First-principles data

With DFT-PBEsol, we obtain for orthorhombic HfTiSi (Pnma, no. 62) a lowest zone-center optical phonon frequency (negative if imaginary) of 95.43 1/cm.

With DFT-PBEsol, we obtain for rhombohedral Ga₄AlAs₃Sb₂ (R3m, no. 160) a lowest zone-center optical phonon frequency (negative if imaginary) of 35.27 1/cm.

Calculations on monoclinic Nb₅V (C2/m, no. 12) with PET-MAD-S 1.6 (machine-learned potential) yield a lowest zone-center optical phonon frequency (negative if imaginary) of 104.9 1/cm.

With MACE-MPA-0 (machine-learned potential), we obtain for tetragonal Nb₅Mo (P4/mmm, no. 123) a lowest zone-center optical phonon frequency (negative if imaginary) of 52.37 1/cm.

Calculations on monoclinic In₃Al₂P₄As (C2, no. 5) with DFT-PBEsol yield a lowest zone-center optical phonon frequency (negative if imaginary) of 76.61 1/cm.

Calculations on monoclinic Ca₃Ir₂B (C2/c, no. 15) with MACE-MPA-0 (machine-learned potential) yield a lowest zone-center optical phonon frequency (negative if imaginary) of 41.96 1/cm.

Calculations on orthorhombic RuCo₄Ni₃ (Pmm2, no. 25) with PET-OMat-S (machine-learned potential) yield a lowest zone-center optical phonon frequency (negative if imaginary) of 75.22 1/cm.

Calculations on InGa3 (I4/mmm) with DFT-PBEsol yield a lowest zone-center optical phonon frequency (negative if imaginary) of 24.22 1/cm.

With PET-OMat-S (machine-learned potential), we obtain for tetragonal Ti₅S₄ (I4/m, no. 87) a lowest zone-center optical phonon frequency (negative if imaginary) of 130.7 1/cm.

With DFT-PBEsol, we obtain for monoclinic ScHf₂Zn₉ (C2/m, no. 12) a lowest zone-center optical phonon frequency (negative if imaginary) of 87.40 1/cm.

With DFT-PBEsol, we obtain for orthorhombic FeCoNi (Pnma, no. 62) a lowest zone-center optical phonon frequency (negative if imaginary) of 111.8 1/cm.

Calculations on monoclinic SnPtO₄ (C2/m, no. 12) with SevenNet-l3i5+D3(BJ) (machine-learned potential) yield a lowest zone-center optical phonon frequency (negative if imaginary) of 94.90 1/cm.

With DFT-PBEsol, we obtain for hexagonal YAuSi (P6̄2m, no. 189) a lowest zone-center optical phonon frequency (negative if imaginary) of 58.58 1/cm.

With PET-MAD-S 1.6 (machine-learned potential), we obtain for tetragonal PdPtGe (I4̄m2, no. 119) a lowest zone-center optical phonon frequency (negative if imaginary) of 122.2 1/cm.

With SevenNet-l3i5 (machine-learned potential), we obtain for rhombohedral RbK₄CuSb₂ (R3̄m, no. 166) a lowest zone-center optical phonon frequency (negative if imaginary) of -28.91 1/cm.

With DFT-PBEsol, we obtain for Hf2GaN (P63/mmc) a lowest zone-center optical phonon frequency (negative if imaginary) of 57.69 1/cm.